HSEsol run on BaAl2Hf2O8 (P-3, #147), cell parameters taken from BaAl2Ti2O8 finished: theoretical band gap = 5.75 eV
r²SCAN run on La3TiSb5 (P63/mcm) finished: theoretical band gap = 0.00 eV
HSE06 run on AuAlSiSe4 (I-4) finished: theoretical band gap = 2.23 eV
N12-SX run on Zr2GeSb3 (P-4m2, #115) finished: theoretical band gap = 0.00 eV
HSE06 run on Rb3RhH6 (Fm-3m, #225) finished: theoretical band gap = 4.55 eV
PBEsol run on BaPb2P2O8 (R3m, #160) finished: theoretical band gap = 3.61 eV
optB88-vdW run on BaTi2AlO6 (Cm) (remark: doubtful: the gap is so narrow that the bands may be crossed or inverted) finished: theoretical band gap = 0.02 eV
MGGAC run on LaFe2Sn (P63/mmc, #194) finished: theoretical band gap = 0.00 eV